First-principles data

clean (100) face of silicon with p(2×2)-ordered buckled dimers, band of the Si-N stretch of N bonded to two C and Si (mixed with the motion of the slab's own bonds; symmetric N-C stretch of CH3 bonded to N; one mode per cell) at the reacting site after the step SiMe3(NMe2) → SiMe3* + NMe2*, simulation cell of 1.2 nm² / PBEsol (remark: not checked against measurements; the product may have lower forms) / out-of-plane IR intensity per cell 3.1 km/mol